| formula | space group | system | experiment | method | calculated E_gap [eV] |
|---|---|---|---|---|---|
| cubic Sc2Sn2O7 | Fd-3m | pressurized to 12 GPa | - | HSEsol | 4.7 |
| trigonal MgCd2O3 | P3m1 | - | - | r²SCANh | 1.4 |
| ZnF2 | Pnma | at 2.5 GPa | ZnF2 (P42/mnm) at ambient pressure: band gap = 7.0 eV | PBE | 3.8 |
| rhombohedral GaF3 (gallium fluoride) | R-3c | - | band gap = 9.8 eV | HSE06@PBE | 7.0 |
| rutile titanium dioxide | - | -1.5% biaxial strain parallel to (001) | unstrained TiO2 (rutile, P42/mnm): band gap = 3.0 eV | PBE | 1.8 |
| K2TaNbO6 | R3m | - | KTa0.5Nb0.5O3 (alloy): band gap = 3.6 eV | PBE | 2.0 |
| ZrS2 (zirconium disulfide) | - | two-dimensional crystal, +0.75% uniaxial strain along the shortest lattice vector | - | PBE0@PBE | 2.9 |
| orthorhombic Ba2SrTi3O9 | Cmmm | -1% biaxial strain parallel to (001) | - | r²SCAN | 2.2 |
| trigonal RhCo | P3m1 | +2.4% (0001) biaxial strain, out-of-plane dimension fixed | - | PBEsol | 0.0 |
| monoclinic NiCu | C2/m | -2.4% [010] uniaxial strain | - | LDA | 0.0 |
| tetragonal ordered Hf0.5Ti0.5O2 | I4_1/amd | in the unit cell of HfSiO4 | Hf0.5Ti0.5O2 (orthorhombic, Pbcn): optical gap = 3.42 eV (film, annealed, indirect allowed transition, XPS Hf:Ti 0.38:0.62, optical absorption) | HSE03 | 5.5 |
| MnSnS3 | R3 | - | - | HSE06 | 0.0 |
| YOI | P4/nmm | - | - | HSE06 | 4.4 |
| Ga4N3Cl3 | - | sheet, -1% uniaxial strain along a shortest lattice vector | - | HSE06@PBE | 3.7 |
| trigonal ordered MgS0.5Te0.5 | P3m1 | - | - | GW (G₀W₀@PBE) | 2.9 |
| AgBiO2 | P4mm | - | - | HSE06@PBE | 1.0 |